Formula; Space group; Case; Functional; Remark; Calculated energy gap [eV]; experimental value
Zr2SrBaO6; P-6m2, #187; -; hybrid DFT (HSE06); -; 4.7; -
C49 zirconium disilicide; -; -1% (001) biaxial strain; DFT-PBEsol; -; 0.0; unstrained ZrSi2 (Cmcm): band gap = 0 eV (metallic, no gap)
magnesium metastannate (MgSnO3); Pnma, #62; same cell size and shape as CdSnO3; hybrid DFT (HSE06); -; 3.1; MgSnO3 (phase not stated): optical gap = 3.38 eV (film, direct allowed, spray-deposited from 1:1 Mg:Sn solution, annealed at 500 C, Tauc plot)
vanadium digermanide (VGe2); I4/mmm, #139; strained +5.4% in shear between [001] and [110]; hybrid DFT (HSE06); -; 0.0; -
AlNiFeTi; F-43m, #216; +1.5% (001) biaxial strain; hybrid DFT (HSE06); doubtful; 0.0; -
B2PSb; P-4m2, #115; strained +3.38% in shear between [110] and [001]; DFT (LDA); -; 0.4; -
BeCu2Cl4; I-42m; at 16 GPa; HSE03; -; 4.3; -
BAl4As4Sb; I-4m2, #119; -; HISS; -; 1.3; -
Nb2TaN3; Amm2, #38; -; HSE12s; -; 0.0; -
YLa2MgN; P4/mmm, #123; -; hybrid DFT (HSE06); -; 0.0; -
hexagonal WSi2; P6222; +1% biaxial strain in the (10-10) plane; r2SCAN+D3(BJ); -; 0.1; WSi2 (hexagonal, P6222): band gap = 0.4 eV (film, thermal gap from intrinsic region above 800 K, metastable phase, sheet resistivity vs temperature)
Ru3Nb2Ti; P4/mmm, #123; -; HSEsol; -; 0.0; -